DFT results

Compound; Space group; Case; Method; Volume [Å³ per atom]
RuAl2; I4/mmm; -2% uniaxial strain along [110]; r²SCAN; 14